DFT results

SrCoAs2O7 (P21/c) / r²SCAN+U / density 4.46 g/cm³ / energy above competing phases -4 meV/atom
CrC3O6 (P-1) / r²SCAN+U+rVV10 / density 2.90 g/cm³ / energy above competing phases 50 meV/atom / states at Fermi level 0.00 per eV per atom
triclinic Hf2N4V (No. 2), spin-unpolarized / DFT (r2SCAN) / density 8.81 g/cm³ / cohesive energy 6.75 eV/atom
triclinic MgO4P (No. 2), spin-unpolarized / r²SCAN+U / density 2.93 g/cm³
rhombohedral Mn6Nb2SnTi4 (No. 166) / DFT (r2SCAN) / density 6.71 g/cm³ / cohesive energy 4.28 eV/atom / states at Fermi level 0.76 per eV per atom
tetragonal Co4HfMg2Mo (No. 123) / DFT (r2SCAN) / density 8.29 g/cm³ / energy above competing phases 108 meV/atom / cohesive energy 4.31 eV/atom / states at Fermi level 0.35 per eV per atom
Au2HfO5 (P1) / DFT (r2SCAN) / density 9.96 g/cm³ / energy above competing phases 33 meV/atom / cohesive energy 4.91 eV/atom
monoclinic GdInO2 (No. 12) / DFT (r2SCAN) / density 7.63 g/cm³ / energy above competing phases 69 meV/atom / cohesive energy 5.67 eV/atom / states at Fermi level 0.09 per eV per atom
tetragonal Cl4CuGa (No. 82) / DFT (r2SCAN) / density 3.03 g/cm³ / energy above competing phases -32 meV/atom / cohesive energy 3.08 eV/atom
triclinic AlNbO6Pt (No. 2) / DFT (r2SCAN) / density 7.35 g/cm³ / energy above competing phases 30 meV/atom / cohesive energy 5.88 eV/atom
tetragonal Al3GeMgN5 (No. 113) / DFT (r2SCAN) / density 3.77 g/cm³ / energy above competing phases 41 meV/atom / cohesive energy 5.26 eV/atom
triclinic F8NbNi (No. 2) / r²SCAN+U+rVV10 / density 3.87 g/cm³ / energy above competing phases 22 meV/atom
Zr2WSe7 (P1) / r²SCAN+rVV10 / density 6.24 g/cm³ / energy above competing phases 84 meV/atom / cohesive energy 5.00 eV/atom
Ti2Fe2C (Fd-3m) / DFT (r2SCAN) / density 5.95 g/cm³ / energy above competing phases 159 meV/atom / cohesive energy 5.64 eV/atom / states at Fermi level 0.29 per eV per atom
monoclinic Lu2O5Ti (No. 14), spin-unpolarized / DFT (r2SCAN) / density 8.41 g/cm³ / cohesive energy 7.11 eV/atom
Ta3C (C2/m), no spin / DFT (r2SCAN) / density 15.39 g/cm³ / cohesive energy 8.30 eV/atom / states at Fermi level 0.492 per eV per atom
triclinic BiO3Ti (No. 2) / r²SCAN+U+rVV10 / density 7.37 g/cm³ / energy above competing phases 51 meV/atom / states at Fermi level 0.04 per eV per atom
trigonal Bi2C (No. 147) / r²SCAN+rVV10 / density 8.74 g/cm³ / energy above competing phases 66 meV/atom / cohesive energy 4.20 eV/atom / states at Fermi level 0.42 per eV per atom
cubic CrN4Si2 (No. 227) / DFT (r2SCAN) / density 4.41 g/cm³ / energy above competing phases 335 meV/atom / cohesive energy 5.34 eV/atom
rhombohedral InSnTe (No. 166) / optB86b-vdW / density 5.51 g/cm³ / energy above competing phases 46 meV/atom / states at Fermi level 0.01 per eV per atom
monoclinic MnRh3Sb4 (No. 6) / r²SCAN+rVV10 / density 9.13 g/cm³ / energy above competing phases 80 meV/atom / cohesive energy 4.45 eV/atom / states at Fermi level 0.46 per eV per atom
tetragonal AgAlI4 (No. 82) / DFT (r2SCAN) / density 4.31 g/cm³ / energy above competing phases -38 meV/atom / cohesive energy 2.57 eV/atom
tetragonal CrO32Pt8S7 (No. 81) / DFT (r2SCAN) / density 5.86 g/cm³ / energy above competing phases 42 meV/atom / cohesive energy 4.37 eV/atom
triclinic Ca2Ge2O8 (No. 2) / DFT (r2SCAN) / density 3.61 g/cm³ / cohesive energy 4.94 eV/atom
orthorhombic BiCa2O4 (No. 55) / DFT (r2SCAN) / density 5.86 g/cm³ / energy above competing phases 42 meV/atom / cohesive energy 4.87 eV/atom / states at Fermi level 0.31 per eV per atom
monoclinic FePd2Te2 (No. 11) / DFT (r2SCAN) / density 8.38 g/cm³ / energy above competing phases 43 meV/atom / cohesive energy 3.74 eV/atom / states at Fermi level 0.45 per eV per atom
Ga5Ge2Bi (R-3m) / DFT (r2SCAN) / density 5.73 g/cm³ / energy above competing phases 46 meV/atom / cohesive energy 2.99 eV/atom
rhombohedral B2F27Fe7 (No. 148) / r²SCAN+U / density 3.39 g/cm³ / energy above competing phases 148 meV/atom
trigonal Au3C3La (No. 156) / DFT (r2SCAN) / density 10.16 g/cm³ / energy above competing phases 54 meV/atom / cohesive energy 5.68 eV/atom / states at Fermi level 0.23 per eV per atom
orthorhombic BaCuSSe (No. 64) / DFT (r2SCAN) / density 5.55 g/cm³ / energy above competing phases 83 meV/atom / cohesive energy 4.11 eV/atom
Ta2WO7 (C2/m) / r²SCAN+rVV10 / density 8.10 g/cm³ / energy above competing phases 87 meV/atom / cohesive energy 7.25 eV/atom / states at Fermi level 0.13 per eV per atom
hexagonal Fe6SbSr (No. 187) / DFT (r2SCAN) / density 6.94 g/cm³ / energy above competing phases 593 meV/atom / cohesive energy 3.74 eV/atom / states at Fermi level 0.73 per eV per atom